PdCrTi₂ (P4/mmm) / r2SCAN meta-GGA / K0: 150 GPa
ilmenite-type zinc metastannate / r2SCAN meta-GGA / K0: 170 GPa
Zr₃C₂Bi (P6₃/mmc) / r2SCAN meta-GGA / K0: 148 GPa
KGeH₂ (P1) / r2SCAN meta-GGA / K0: 14 GPa
BaAl(BO3)F2 (P63/m) / r2SCAN+rVV10 / K0: 85 GPa
Ga4SnSb2Se (I-42m) / r2SCAN+rVV10 / K0: 53 GPa
Cu₈Co (I4/mmm) / r2SCAN meta-GGA / K0: 162 GPa
CaSrF₄ (I4₁/amd) / r2SCAN meta-GGA / K0: 81 GPa